Simulation summary

HSE06 predicts that a (11-20)-oriented AcScTeO6 surface (#149) (10.7 Å thin film) has an electron affinity χ of 3.4 eV.
LDA gives Se substituting for S (site 1 of 3) in a sheet of InAlS3 (1 in 24) an electron affinity χ of 5.0 eV.
SCAN+rVV10 predicts that an isolated sheet of SbGaTe3 (#11) (N = 2 layers) has an electron affinity χ of 4.6 eV.
r2SCAN gives the (111) surface of Te (Pm-3m) (10.9 Å film) an electron affinity χ of 5.5 eV. In experiments on Te (hexagonal, P3121), the electron affinity is 4.44 eV.
HISS predicts that a (001)-oriented BaHfSe3 surface (#63) (7.8 Å thin film) has an electron affinity χ of 3.0 eV.
r2SCAN gives a (11-20)-oriented RbKZn2P2 surface (#164) (10.1 Å thin film) an electron affinity χ of 2.2 eV.
HSE06 predicts that a (10-10)-oriented FrSnAs surface (#186) (3.7 Å thin film) has an electron affinity χ of 2.8 eV.
PBEsol+D3 gives a (11-20)-oriented ordered Hg0.75Zn0.25Te surface (#160) (4.5 Å thin film) an electron affinity χ of 3.3 eV.
HISS+SOC gives a (11-20)-oriented Ba3Se2Po surface (#164) (9.5 Å thin film) an electron affinity χ of 1.9 eV.
HSE06+D3 predicts that a sheet of W2S3Te (P2/m) (3 layers) (remark: doubtful) has an electron affinity χ of 3.3 eV.
rVV10 gives an isolated sheet of CoSb2F12 (#2) (1-layer) an electron affinity χ of 7.3 eV.
HISS gives the (001) surface of KAs (P212121) (5.8 Å film) an electron affinity χ of 0.9 eV.